Computed values

TaMo6 (R-3m), (0001) surface, 19.1 Å film
functional: r²SCAN
surface energy: 3.38 J/m²

tetragonal Ti₆CN₂ (P4₂/mnm), (001) face, 18.2 Å film
functional: r2SCAN+D3(BJ)-ATM
surface energy: 3.17 J/m²

tetragonal ScHfP₂ (I4₁/amd), (110) face, 3.7 Å film
functional: r2SCAN+SOC
surface energy: 1.51 J/m²

hexagonal MgCu₆Zn₆ (P6/mmm), (101̄1) face, 11.4 Å film
functional: GGA-PBEsol
surface energy: 1.45 J/m²

orthorhombic TaNi₅ (Cmmm), (100) face, 5.4 Å film
functional: GGA-PBEsol
surface energy: 2.82 J/m²

orthorhombic Ba₆Mg₅Ag (Cmmm), (010) face, 9.0 Å film
functional: r2SCAN+SOC
remark: doubtful: it includes the strain energy of another functional's geometry
surface energy: 0.49 J/m²

rhombohedral Ta₄Mo (R3̄m), (0001) face, 14.1 Å film
functional: WC
remark: doubtful: it includes the strain energy of another functional's geometry
surface energy: 3.44 J/m²

orthorhombic ordered Ta₀.₇₅Nb₀.₂₅N (Imm2), (100) face, 4.4 Å film
functional: GGA-PBEsol
surface energy: 3.43 J/m²

tetragonal Zr₅Fe₄Rh (P4/mmm), (101) face, 9.3 Å film
functional: r²SCAN
remark: doubtful: it includes the strain energy of another functional's geometry
surface energy: 2.17 J/m²

monoclinic ordered GaP₀.₆As₀.₄ (Cm), (010) face, 7.8 Å film
functional: BEEF-vdW
remark: doubtful: it includes the strain energy of another functional's geometry
surface energy: 0.70 J/m²

wurtzite-derived orthorhombic ZnSnN₂ (Pna2₁), (010) face, 10.1 Å film
functional: LAK
remark: doubtful: it includes the strain energy of another functional's geometry
surface energy: 1.62 J/m²

Pd3Cu (P63/mmc), (0001) surface, 11.1 Å film
functional: r2SCAN+SOC
surface energy: 1.47 J/m²